Computed values

When HfZrNb2N4 in P3m1 is calculated with PET-MAD-S 1.6 (machine-learned potential), the volume is 11.2 A^3/atom.